DFT results

MgMn₆Ga₆ [P6/mmm, #191] was studied in GGA-PBE (remark: doubtful), where its net magnetic moment μ equals 0.57 μB/atom.